DFT results

amorphous ternary oxide containing indium and gallium in a mole ratio of 1 to 5, O atom (bonded to 3 Ga; 2.39 Å from the defect) at interstitial H (charge +1; as a hydroxyl; nearest metals Ga at 2.4 Å, Ga at 2.5 Å, Ga at 2.6 Å, Ga at 2.8 Å and Ga at 3.1 Å); LAK on r2SCAN geometries (remark: such values missed their lab check; a learned potential made the glass; includes a lasting rearrangement of the glass); electric quadrupole coupling constant C_Q of the O-17 nucleus: 5.64 MHz
GaAs in F-43m, Cu on Ga's site at the Ga core of the Frank partial of vacancy type, Burgers vector 1/3⟨111⟩, line along ⟨110⟩, fault plane (111), lowest core structure found, one defect per 16.0 Å of line; HSE06 on r2SCAN geometries (remark: not checked against measurements); most stable charge state at the dislocation core with the Fermi level at mid-gap: 0.00 e; ground-state charge of the defect in bulk material away from the dislocation, EF at the middle of the band gap: -2 e; (+2/0) transition level above the bulk valence band maximum for the defect at the dislocation core: 0.14 eV; (0/-2) transition level above the bulk valence band maximum for the defect at the dislocation core: 0.84 eV; (0/-1) transition level above the bulk valence band maximum for the defect in bulk material: 0.12 eV; (-1/-2) transition level above the bulk valence band maximum for the defect in bulk material: 0.49 eV
w-aluminium nitride, yttrium replacing aluminum adjacent to a nitrogen interstitial (Y_Al–N_i), charge 0, spin 1/2, about Cs symmetry, nucleus: Y with 6 N at 2.16 to 2.86 Å, part of the defect, 2.28 Å from the atom with the most spin; DFT-HSE06 (remark: the isotropic part lacks core polarization); ⁸⁹Y HFC principal value (smallest in magnitude): -4.14 MHz; intermediate-magnitude principal component of A(⁸⁹Y): 14.8 MHz; ⁸⁹Y principal hyperfine coupling constant (largest in magnitude): 16.3 MHz
the aqueous cleavage of the Ge-O bond of GeF3-OSi(OH)3 (a cluster model of a silicate of Ge) by HF with H3O⁺, 3 further explicit waters, etchant at 1 mol/L, its parts already together, associative path; PBE0-D3(BJ)/SMD//B3LYP-D4 (remark: this method missed its lab check; the change with temperature is unreliable); common logarithm of the transition-state theory (TST) rate per bond per second with 1 molar pre-associated etchant at 80 °C: 7.1
bilayer GaS (parallel, AbbA BccB stacking), 8 GPa out-of-plane compression, bottom-to-top site notation, anions capitalized; optB86b-vdW (remark: not checked against measurements); vdW gap d_vdW (atomic plane to atomic plane): 2.501 Å; change in electrostatic potential from the bottom vacuum to the top vacuum: -44.8 mV; wavenumber of the rigid-layer shear mode: 37.4 1/cm; rigid-layer compressional mode frequency: 66.9 1/cm; average electrostatic potential at the top-layer atoms relative to the bottom-layer atoms: -43.4 mV
zinc-blende SiGe, cobalt replacing silicon (Co_Si), an ordered alloy, charge 0, spin 1/2, about C3v symmetry, nucleus: Co with 4 Ge at 2.35 to 2.40 Å, part of the defect and with the most spin; PBEsol on HSE06 geometries (remark: another electronic state than HSE06's; may be spin-contaminated); net spin within the atom's Voronoi cell: 0.822 electrons
amorphous multicomponent oxide with In, Ga and Zn cations in a mole ratio of 1:1:2, O atom (bonded to 1 Ga and 2 Zn; 2.07 Å from the defect) at interstitial H (charge +1; as a hydroxyl; nearest metals Ga at 2.4 Å, Zn at 2.5 Å, Ga at 2.7 Å, Zn at 2.8 Å and In at 2.9 Å); DFT-r2SCAN (remark: such values missed their lab check; a learned potential made the glass); electric quadrupole coupling constant C_Q of the O-17 nucleus: 3.60 MHz; asymmetry parameter η of the electric field gradient tensor: 0.40
amorphous ternary oxide containing gallium and zinc in a mole ratio of 1 to 1, O atom (neighbours Zn at 1.88 Å (which has 4 O), Zn at 1.96 Å (4 O), Zn at 1.97 Å (4 O), Zn at 2.04 Å (3 O); 3.03 Å from the defect) at interstitial H (charge -1; as H on metal; nearest metals Zn at 1.6 Å, Ga at 2.1 Å, Ga at 2.4 Å, Zn at 3.0 Å and Zn at 3.1 Å); DFT-r2SCAN (remark: such values missed their lab check; a learned potential made the glass; usually not the lowest form at this charge); electric quadrupole coupling constant C_Q of the O-17 nucleus: -1.77 MHz; asymmetry parameter η of the electric field gradient tensor: 0.56